First-principles data

| Compound | Case | Functional | Remark | Thermodynamic threshold energy at 0 K [eV] |
|---|---|---|---|---|
| gas-phase dissociative electron attachment e⁻ + GeMe3(SMe) → GeMe3 + SMe⁻ | - | PBE0-D3(BJ)//ωB97X-D3(BJ) | not checked against measurements | 1.63 |
| the gas-phase dissociative electron attachment e⁻ + IrHF → IrF⁻ + H | - | B2GP-PLYP-D3(BJ)//ωB97X-D3(BJ) | not checked against measurements; a ground state's spin is unsure | 1.07 |
| the gas-phase dissociative ionization e⁻ + tBuNHNH2 → tBu⁺ + N2H3 + 2 e⁻ | parent molecule: tert-butylhydrazine | B2GP-PLYP-D3(BJ)//ωB97X-D3(BJ) | this method's mean absolute error is over its lab check's limit | 9.36 |
| gas-phase DEA reaction SnHF2 + e⁻ → SnF2⁻ + H | - | r2SCAN-D4//ωB97X-D3(BJ) | not checked against measurements | -0.22 |
| gas-phase ion-pair formation e⁻ + tBuCl → CH3CClCH3⁺ + CH3⁻ + e⁻ | parent molecule: tert-butyl chloride | PBE0-D3(BJ)//ωB97X-D3(BJ) | not checked against measurements | 10.80 |
| gas-phase ion-pair formation e⁻ + WO2(OH)(OtBu) → WO2(OtBu)⁺ + OH⁻ + e⁻ | - | ωB97M-V//ωB97X-D3(BJ) | not checked against measurements | 11.92 |
| the gas-phase dissociative ionization e⁻ + PO → P + O⁺ + 2 e⁻ | - | CCSD(T)//ωB97X-D3(BJ) | not checked against measurements | 19.49 |
| the gas-phase dissociative ionization e⁻ + RuF(CO)3 → RuF(CO)2 + CO⁺ + 2 e⁻ | - | r2SCAN-D4//ωB97X-D3(BJ) | not checked against measurements | 15.00 |
| gas-phase DI channel e⁻ + MoSCl → 2e⁻ + MoCl⁺ + S | - | B2GP-PLYP-D3(BJ)//ωB97X-D3(BJ) | not checked against measurements | 12.53 |
| dissociative (e,2e) reaction of gas-phase SiF2 leading to neutral SiF and the F⁺ ion | - | B2GP-PLYP-D3(BJ)//ωB97X-D3(BJ) | not checked against measurements | 23.91 |
| gas-phase dissociative ionization e⁻ + ZnMe(vinyl) → ZnMe + C2H3⁺ + 2 e⁻ | - | ωB97M-V//ωB97X-D3(BJ) | not checked against measurements | 11.95 |
| the gas-phase dissociative electron attachment e⁻ + AlCl2(NEtMe) → AlCl2⁻ + NEtMe | - | CCSD(T)//ωB97X-D3(BJ) | not checked against measurements | 1.71 |